With r2SCAN, we obtain for Gd6O(CO3)6(OH)4 [P3] (remark: the magnetic order is undecided) a net magnetic moment of 0.0 μB/atom.
With r2SCAN, we obtain for Mg2Zr3Sn3N [P63/mcm] a volume of 20 Å³/atom.
Calculations on C<sub>4</sub>N<sub>5</sub>S<sub>3</sub> [P2<sub>1</sub>/c, monoclinic] with r²SCAN+rVV10 yield a calculated band gap of 0.4 eV.
With HSE06, we obtain for MgAg<sub>2</sub>GeS<sub>4</sub> [I-4, tetragonal] a calculated least direct gap of 2.43 eV and a calculated band gap with spin-orbit coupling of 2.42 eV.
Calculations on W<sub>4</sub>YCaBa<sub>4</sub>N<sub>12</sub> [Cmmm, orthorhombic] with r2SCAN yield a formation energy of -1.1 eV/atom.
Calculations on MgBa<sub>2</sub>H<sub>2</sub>O<sub>2</sub> [I4/mmm, tetragonal] with HSE06 yield a calculated band gap of 4.3 eV.
Calculations on Mo<sub>2</sub>NbO<sub>6</sub> [P4<sub>2</sub>/mnm, tetragonal] with r²SCAN+rVV10 yield a calculated band gap of 0.0 eV.
With r2SCAN, we obtain for Va<sub>C</sub><sup>0</sup> in W<sub>4</sub>TaC<sub>5</sub> [Amm2, orthorhombic] a change of the net moment by a vacancy of 0.00 μB.
Calculations on Zr<sub>6</sub>Mg<sub>3</sub>Li<sub>12</sub>N<sub>14</sub> [P-3, trigonal] with r2SCAN yield a density of 4.14 g/cm³, an energy above competing phases of 33 meV/atom and a cohesive energy of 4.80 eV/atom.
Calculations on Y<sub>9</sub>C<sub>3</sub>O<sub>2</sub>NF<sub>6</sub> [Cm, monoclinic] with r2SCAN yield a calculated band gap of 0.0 eV.
Calculations on BiHg<sub>2</sub>K<sub>12</sub>Te<sub>5</sub> [R-3m, rhombohedral] with r²SCAN+rVV10 yield a formation energy of -1.0 eV/atom.
With r2SCAN, we obtain for Y3Sc2Sn3 [P63/mcm] a density of 5.63 g/cm³, an energy above competing phases of -9 meV/atom, a cohesive energy of 4.61 eV/atom and a states at Fermi level of 0.50 per eV per atom.
Calculations on the (101) Sn<sub>7</sub>Mg<sub>2</sub>Te<sub>10</sub> surface [P4/mmm, tetragonal] with r²SCAN+rVV10 yield a surface energy of 0.3 J/m2.
Calculations on CuCa<sub>3</sub>Sr<sub>3</sub>Li<sub>8</sub>P<sub>3</sub>N<sub>12</sub> [P2<sub>1</sub>, monoclinic] with HSE06 yield a net magnetic moment of 0.0 μB/atom.
Calculations on RuLaSiH [P4/nmm, tetragonal] with r2SCAN yield a formation energy of -0.9 eV/atom.
With HSE06, we obtain for Lu4Sc4GaAl7O24 [P-1] a density of 6.51 g/cm³ and an energy above competing phases of 48 meV/atom.
With r2SCAN, we obtain for CsCuZrSe2S [Cmcm] a density of 5.12 g/cm³ and a cohesive energy of 4.44 eV/atom.
Calculations on a (100) slab of aluminium oxide (Al<sub>2</sub>O<sub>3</sub>) [P-1, triclinic] with r2SCAN yield a surface energy of 1.8 J/m2. Experimentally, Al2O3 (phase not stated) has a mean surface energy of 0.905 J/m² (face).
Calculations on Ag<sub>24</sub>OS<sub>7</sub>Br<sub>8</sub> [P-1, triclinic] with DD-r²SCANH with spin-orbit coupling yield an excess of the least direct gap over the band gap by DD-r2SCANH of 0.00 eV.
With r2SCAN, we obtain for La2GaN2 [P4/nmm] (face: (0 0 1)) a surface energy of the lowest termination of (001) of 0.68 J/m² and a work function of the lowest termination of (001) of 1.91 eV.
With r²SCAN+D4, we obtain for thorium ditelluride (ThTe<sub>2</sub>) [Pnma, orthorhombic] a formation energy of -1.4 eV/atom.
With PBEsol, we obtain for Ba4SrNiBi2 [Pbam] a shear modulus of 12 GPa and a Young's modulus of 31 GPa.
With r2SCAN, we obtain for ordered In<sub>0.25</sub>Al<sub>0.75</sub>N [P-43m, cubic] a volume of 12 Å³/atom.
Calculations on ordered GeSe<sub>0.2</sub>S<sub>0.8</sub> [Cm, monoclinic] with r2SCAN yield a net magnetic moment of 0.0 μB/atom.
Calculations on ordered W<sub>0.5</sub>Mo<sub>0.5</sub>B [I4<sub>1</sub>md, tetragonal] with LDA yield a formation energy of -0.5 eV/atom.
With r2SCAN, we obtain for ordered LiSr<sub>0.5</sub>Ca<sub>0.5</sub>GaN<sub>2</sub> [P2<sub>1</sub>/c, monoclinic] a net magnetic moment of 0.0 μB/atom.
Calculations on germanium(IV) nitride (Ge<sub>3</sub>N<sub>4</sub>) [I-43d, cubic] with HSE06 yield a calculated least direct gap of 3.46 eV.
With r²SCAN+U ΔSCF, scaled to measurement, we obtain for YLu<sub>3</sub>O<sub>6</sub> [R-3, rhombohedral] (site: Y2) an estimated energy of Ce³⁺'s lowest 4f-5d absorption of 2.54 eV.
With r2SCAN, we obtain for Cu<sub>4</sub>S<sub>3</sub> [R-3m, rhombohedral] a density of 5.24 g/cm³, an energy above competing phases of 29 meV/atom, a cohesive energy of 3.74 eV/atom and a states at Fermi level of 0.41 per eV per atom.
With HSE06, with the vacuum from r²SCAN+rVV10, we obtain for the (100) VNbO<sub>5</sub> surface [Pnma, orthorhombic] an ionisation energy by HSE06 of 9.40 eV and an electron affinity by HSE06 at the most stable face of 6.13 eV.
Calculations on Al<sub>17</sub>AgBa<sub>7</sub>Se<sub>32</sub> [P1, triclinic] with r2SCAN yield a shear modulus of 17 GPa and a Young's modulus of 43 GPa.
Calculations on ZnCu<sub>2</sub>Pd [P4/mmm, tetragonal] with r2SCAN yield a bulk modulus of 160 GPa.